| Compound | Symmetry | Method | Result | measured |
|---|---|---|---|---|
| K2Ba2NpO6 | C2/m | hybrid DFT (HSE06) | calculated band gap 4.15 eV | - |
| tetragonal SrGa2Sn2 | I4/mmm | DFT (r2SCAN) | states at the Fermi level per eV per atom of its element (Sr 4d) 0.20; states at the Fermi level per eV per atom of its element (Ga 4s) 0.058; states at the Fermi level per eV per atom of its element (Ga 4p) 0.21; states at the Fermi level per eV per atom of its element (Sn 5s) 0.060; states at the Fermi level per eV per atom of its element (Sn 5p) 0.33 | - |
| LaCu6Al6 | Immm | DFT (r2SCAN) | volume 14.8 Å³ per atom | - |
| cubic calcium scandate (CaSc2O4) | Fd-3m | DFT (r2SCAN) | gap slope with pressure 8.1 meV/GPa; calculated gap slope with log volume -1.18 eV; calculated least direct gap slope with log volume -1.84 eV; hydrostatic bulk modulus 146 GPa | - |
| Sc2HfCu3 | Cmmm | DFT (r2SCAN) | bulk modulus 108 GPa | - |
| Cs3Bi2Br9 | P-3m1 | r2SCAN+rVV10 | energy of formation -1.42 eV per atom | - |
| triclinic LiGeS2 | P-1 | DFT (r2SCAN) | volume 21.1 Å³ per atom | - |
| orthorhombic Zr2Ni3Si5 | Ibam | DFT (r2SCAN) | states at the Fermi level per eV per atom of its element (Zr 4d) 0.47; states at the Fermi level per eV per atom of its element (Ni 3d) 0.16; states at the Fermi level per eV per atom of its element (Si 3p) 0.11 | - |
| trigonal magnesium alanate (MgAl2H8) | P-3m1 | r2SCAN+rVV10 | energy above hull 56 meV/atom; cohesive energy 2.62 eV/atom; density 1.07 g/cm³ | density = 1.1 g/cm³ |
| SiO2 | C2221 | DFT (r2SCAN) | elastic constant (C11) 65.9 GPa; elastic constant (C12) -7.0 GPa; elastic constant (C13) -27.6 GPa; elastic constant (C22) 80.2 GPa; elastic constant (C23) 27.0 GPa; elastic constant (C33) 69.6 GPa | - |
| tetragonal BaMgAu2Ga | I-4m2 | DFT (r2SCAN) | resistivity times mean free path along worst axis 28.9 ×10⁻¹⁶ Ω m² | - |
| Th3PbC2 | P63/mmc | DFT (r2SCAN) | calculated band gap 0.00 eV | - |
| orthorhombic Ag3NbS4 | Pmn21 | DFT (r2SCAN) | r2SCAN gap without the coupling 1.44 eV | - |
| tetragonal ZnInAlS4 | I-4 | DFT (r2SCAN) | mean Bader charge (Zn) 0.97 e; mean Bader charge (In) 1.36 e; mean Bader charge (Al) 2.34 e; mean Bader charge (S) -1.17 e | - |
| tetragonal RuPd | P4/nmm | DFT (r2SCAN) | states at the Fermi level 1.00 per eV per atom | - |
| orthorhombic uranium tetraaluminide (UAl4) | Imma | DFT (r2SCAN) | mean Bader charge (U) 0.78 e; mean Bader charge (Al) -0.20 e | - |
| trigonal NaU(SO4)2·H2O | P3221 | r2SCAN+U shifted to the HSE06 gap | onset of direct absorption at 1 per μm 3.45 eV; calculated onset above band gap 0.05 eV; onset of direct absorption at 10 per μm 4.78 eV; direct absorption at 589 nm 0.00 per μm; efficiency of an ideal solar cell 0.5 μm thick by direct absorption 1.2 % | - |
| orthorhombic Zr3IrGa3 | Cmcm | DFT (r2SCAN) | states at the Fermi level 0.56 per eV per atom | - |
| Ra2SrSe3 | P-3m1 | r2SCAN+rVV10 | volume 36.2 Å³ per atom | - |
| In2ClF | P21/m | r2SCAN+rVV10 | nearest neighbours (In–F) 2.37 Å; nearest neighbours (In–Cl) 2.78 Å | - |
| orthorhombic SRO (SrRuO3) | Cmcm | DFT (r2SCAN) | electron mass (along c) 0.57 m_e; electron mass (along a) 2.0 m_e; electron mass (along b) 21 m_e | - |
| monoclinic CsFe2Cl6 | C2 | hybrid DFT (HSE06) | calculated band gap 1.73 eV | - |
| rhombohedral SrCo3(CO3)4 | R3 | r2SCAN+U | electron density of states mass 14 m_e; effective density of conduction states at 300 K 1.3e+21 per cm³; distance to the next conduction band of its spin 0.00 eV; distance to the conduction bottom of the other spin 0.06 eV; hole mass 4.3 m_e; hole density of states mass 4.9 m_e | - |
| ZnNiP2O7 | P-1 | r2SCAN+U | hole mass (at 25° from [1−11]) 2.7 m_e; hole mass (at 3° from [11−1]) 9.0 m_e | - |